Computed values

compound; symmetry; method; maximum ρλ over the transport axes [×10⁻¹⁶ Ω m²]
Ni2Cu6Au; R-3m, no. 166; r2SCAN; 12.3